When an In atom (bonded to 5 O; 3.13 Å from the defect) at an O vacancy holding one H (charge +1; as H on metal; the missing O was bonded to 2 In and 1 Ga; nearest metals In at 2.0 Å, Ga at 2.0 Å, In at 2.1 Å, Ga at 3.0 Å and In at 3.5 Å) in a-InGaZnO<sub>4</sub> (low density, 5.24 g/cc) is calculated with HSE06 on r²SCAN geometries (remark: such values missed their lab check, which had only other elements; a learned potential made the glass), the nuclear quadrupole interaction constant C_Q(¹¹⁵In) is -413 MHz.

We ran rev-vdW-DF2 on the dissociation step *SiF<sub>3</sub>CH<sub>3</sub> → *CH<sub>3</sub> + *SiF<sub>3</sub> on the (110) facet of W (remark: DFT didn't follow the whole path) and found that its transition-state C–Si bond length for the bond being broken is 1.92 angstrom, its imaginary frequency of the transition state (magnitude, rigid slab) is 83 cm^-1, its net Bader charge of the adsorbate at the transition state is -0.62 e and its change in forward activation energy on including zero-point energy is -0.04 eV.